Calculated properties

Q: What does transition-state theory on HSE06-D3(BJ)//r2SCAN+rVV10 give for bis(1-dimethylamino-2-propoxo)nickel adsorbed on methylated amorphous SiO2 (a model of SiOCH), with 2.8 Si-CH3 and 1.4 OH per nm² (1.45 nm² cell) (remark: not checked against measurements; one patch of a glass that a learned potential made; the slab may have a lower form)?
A: The Arrhenius activation energy of molecular desorption at 250 °C is 1.36 eV, the log10 of the rate constant for non-dissociative desorption in s⁻¹ at 150 °C is 2.6, the log10 of the rate constant for non-dissociative desorption in s⁻¹ at 250 °C is 5.7, the log10 of the rate constant for non-dissociative desorption in s⁻¹ at 350 °C is 7.8 and the log10 of the rate constant for non-dissociative desorption in s⁻¹ at 450 °C is 9.3.

Task: estimate the transition-state theory on rev-vdW-DF2//r2SCAN+rVV10 result for MoCl5 adsorbed on a full inhibitor layer of butylsilane (bound by SiH3(nBu) → SiC4H11* + ½ H2; 4.7 per nm²) on clean tungsten (110) surface (1.48 nm² cell) (remark: not checked against measurements; the adsorbed precursor is ionized, so this holds only at about one per cell; with estimated vibrations).
Answer: Arrhenius activation energy of molecular desorption at 400 °C 0.95 eV, log10 of the rate constant for non-dissociative desorption in s⁻¹ at 250 °C 7.6, log10 of the rate constant for non-dissociative desorption in s⁻¹ at 400 °C 9.7 and log10 of the rate constant for non-dissociative desorption in s⁻¹ at 550 °C 11.0